Calculations on a Sb_S center (site 2 of 2) in trigonal Hf₃S₂Se₃Te (P3m1, trigonal) (substituted fraction x = 1/8) with PBE+D3(BJ) yield a density of states within about 0.4 eV of the Fermi energy of 0.228 states/eV per atom.

Calculations on tetragonal ZrCuSiP (P4/nmm, tetragonal) with LDA yield a density of states within about 0.4 eV of the Fermi energy of 0.185 states/eV per atom.

Calculations on rhombohedral AgCd (R-3m, rhombohedral) with LDA yield a density of states within about 0.4 eV of the Fermi energy of 0.240 states/eV per atom.

Calculations on trigonal Ga₃AlN₃As (P3m1, trigonal) with WC yield a density of states within about 0.4 eV of the Fermi energy of 0.142 states/eV per atom.

Calculations on a neutral Va_O center (next to 1 Cu and 3 Zn) in trigonal CuZnO₂ (P3m1, trigonal) (36-atom supercell) with GGA-PBEsol yield a density of states within about 0.4 eV of the Fermi energy of 0.528 states/eV per atom.

Calculations on a neutral Va_N center (site 3 of 4) in trigonal ordered Ga₀.₅Al₂.₅N₂As (P3m1, trigonal) (36-atom supercell) with GGA-PBE yield a density of states within about 0.4 eV of the Fermi energy of 0.159 states/eV per atom.

Calculations on a neutral vanadium antisite on the Nb site in trigonal NbVC (P3m1, trigonal) (27-atom supercell) with GGA-PBEsol yield a density of states within about 0.4 eV of the Fermi energy of 0.635 states/eV per atom.

Calculations on a Nb_Zr center in B1 zirconium mononitride (doped with 25% niobium) with RPBE yield a density of states within about 0.4 eV of the Fermi energy of 0.417 states/eV per atom.

Calculations on cubic ordered Ta₀.₇₅Nb₀.₂₅ (Fm-3m, cubic) with optB88-vdW yield a density of states within about 0.4 eV of the Fermi energy of 1.341 states/eV per atom.

Calculations on CrB-type niobium monoboride (Cmcm, orthorhombic) with GGA-PBE yield a density of states within about 0.4 eV of the Fermi energy of 0.234 states/eV per atom.

Calculations on a neutral Cᵢ center in trigonal MoSi₃C₄ (P3m1, trigonal) (32-atom supercell) with LDA yield a density of states within about 0.4 eV of the Fermi energy of 0.243 states/eV per atom.

Calculations on a neutral Va_Nb center (3-fold site) in trigonal Ta₂NbN₃ (P3, trigonal) (36-atom supercell) with r²SCAN yield a density of states within about 0.4 eV of the Fermi energy of 0.206 states/eV per atom.

With LDA, we obtain for hexagonal NbMoSe₄ (P-6m2, hexagonal) a density of states within about 0.4 eV of the Fermi energy of 0.400 states/eV per atom.

With vdW-DF-cx, we obtain for a neutral Va_S center (site 1 of 4) in trigonal TaWS₄ (P-3m1, trigonal) (36-atom supercell) a density of states within about 0.4 eV of the Fermi energy of 0.282 states/eV per atom.

With GGA-PBE, we obtain for an In_Si center in rhombohedral GeSiCSn (R3m, rhombohedral) (substituted fraction x = 1/7) a density of states within about 0.4 eV of the Fermi energy of 0.124 states/eV per atom.

With LDA, we obtain for an In_Si center in hexagonal TaSiC₂ (P6₃mc, hexagonal) (substituted fraction x = 1/8) a density of states within about 0.4 eV of the Fermi energy of 0.322 states/eV per atom.

Calculations on a Hg_Cu center (site 1 of 2) in tetragonal Cu₃PTe₄ (I-42m, tetragonal) (substituted fraction x = 1/12) with r²SCAN yield a density of states within about 0.4 eV of the Fermi energy of 0.262 states/eV per atom.

With GGA-PBEsol, we obtain for hexagonal Co₃Pd (P-6m2, hexagonal) a density of states within about 0.4 eV of the Fermi energy of 0.991 states/eV per atom, a spin polarisation in the vicinity of the Fermi level of -59.94 % and a maximum site-projected spin moment of 1.720 μB.

With PBE+D4, we obtain for a neutral Al_As center (next to 1 Al and 3 Ga) in trigonal GaAl₅N₃As₃ (P3m1, trigonal) (48-atom supercell) a density of states within about 0.4 eV of the Fermi energy of 0.089 states/eV per atom.

Calculations on a neutral Sb vacancy in Mg6GaSb (Pmm2) (32-atom cell) with GGA-PBE yield a density of states within about 0.4 eV of the Fermi energy of 0.417 states/eV per atom.

Calculations on cubic RuSi₂ (Fm-3m, cubic) with r²SCAN yield a density of states within about 0.4 eV of the Fermi energy of 0.592 states/eV per atom and a highest Γ-point phonon frequency of the simulation cell of 295.1 1/cm.

Calculations on a Bi_Ge center in A15 niobium-germanium (Pm-3n, cubic) (doped with 25% bismuth) with AM05 (remark: doubtful) yield a density of states within about 0.4 eV of the Fermi energy of 0.899 states/eV per atom.

Calculations on a Hf_Sc center in C15 ScAl₂ (Fd-3m, cubic) (substituted fraction x = 1/8) with GGA-PBEsol yield a density of states within about 0.4 eV of the Fermi energy of 0.509 states/eV per atom.

With BLYP, we obtain for a neutral Cᵢ center in hexagonal HfWN₂ (P-6m2, hexagonal) (36-atom supercell) a density of states within about 0.4 eV of the Fermi energy of 0.222 states/eV per atom.

With LDA, we obtain for a H_N center (next to 3 Ti and 3 Zr) in rhombohedral Zr₂Ti₂CN₃ (R-3m, rhombohedral) (substituted fraction x = 1/12) a density of states within about 0.4 eV of the Fermi energy of 0.331 states/eV per atom.

Calculations on hexagonal TiMoS₄ (P-6m2, hexagonal) with GFN1-xTB (tight binding) (remark: doubtful: it relaxed to a cell whose proportions differ from the given one's by over 8%) yield a density of states within about 0.4 eV of the Fermi energy of 0.377 states/eV per atom.

With r2SCAN+D3(BJ), we obtain for an O_B center in rhombohedral ThB₂C (R-3m, rhombohedral) (substituted fraction x = 1/12) a density of states within about 0.4 eV of the Fermi energy of 0.262 states/eV per atom.

Calculations on Zn substituting for Si (14-fold site) in TiNbSi4 (F222) (25% Zn) with r²SCAN yield a density of states within about 0.4 eV of the Fermi energy of 0.500 states/eV per atom.

Calculations on a Ga_Hg center (site 2 of 2) in orthorhombic CuHg₃S₄ (Pmm2, orthorhombic) (doped with 8.33% gallium) with PBE+D3(BJ) (remark: doubtful: the average over energy may be far from the value at the Fermi level itself, and can even change the other way) yield a density of states within about 0.4 eV of the Fermi energy of 0.314 states/eV per atom.

With GGA-PBEsol, we obtain for a P_C center in trigonal TiMo₃C₂N₂ (P-3m1, trigonal) (doped with 25% phosphorus) a density of states within about 0.4 eV of the Fermi energy of 0.371 states/eV per atom.

With r²SCAN, we obtain for a Sb_Si center (site 2 of 2) in monoclinic NbSiC₂ (Cm, monoclinic) (25% Sb-doped, at a (11-20) biaxial strain of +1.2% (ordered structure's axes)) a density of states within about 0.4 eV of the Fermi energy of 0.300 states/eV per atom.

With GGA-PBEsol, we obtain for monoclinic ordered PdNiSi₀.₅Ge₁.₅ (Pm, monoclinic) (biaxially strained by +3% in the ordered crystal's own (001) plane) a density of states within about 0.4 eV of the Fermi energy of 0.297 states/eV per atom.